Computed values

Cs3Hf12N16 (space group R-3m) by r²SCAN+rVV10 => formation energy -1.74 eV atom⁻¹
Be3TaN3 (space group P-6m2) by r²SCAN => formation energy -1.16 eV atom⁻¹
NaAg3Ru2(SO4)6 (space group P-1) by r²SCAN+U => formation energy -1.31 eV atom⁻¹
TaNiPd (space group P4/nmm) by r²SCAN => formation energy -0.37 eV atom⁻¹
GeMo2Te4Cl2 (space group P-3m1) by rev-vdW-DF2 => formation energy -0.44 eV atom⁻¹
RhIr8HgAl8 (space group P4/nmm) by r²SCAN => formation energy -0.92 eV atom⁻¹
CsScO2 (space group Pna2_1) by r²SCAN => formation energy -2.92 eV atom⁻¹
Li3CuGa4Si8O24 (space group P1) by r²SCAN => formation energy -2.61 eV atom⁻¹
Na3TlLa4Se8 (space group R-3m) by r²SCAN+rVV10 => formation energy -1.91 eV atom⁻¹
Cs3Ga6IrS12 (space group R3) by r²SCAN => formation energy -0.96 eV atom⁻¹
SmAl4C3N (space group C2/m) by r²SCAN => formation energy -0.61 eV atom⁻¹
Ni4GeSi (space group Pmn2_1) by r²SCAN => formation energy -0.39 eV atom⁻¹